Calculated properties

| compound | symmetry | theory | remark | enthalpy of mixing ΔH<sub>mix</sub> from the F-43m end members SiC and SiGe [meV per atom] |
|---|---|---|---|---|
| Si<sub>2</sub>GeC | No. 115 | HSE06 | doubtful: it includes the strain energy of another functional's geometry | 468.8 |
| Si<sub>4</sub>GeC<sub>3</sub> | No. 215 | PET-OMat-S (machine-learned potential) | - | 379.9 |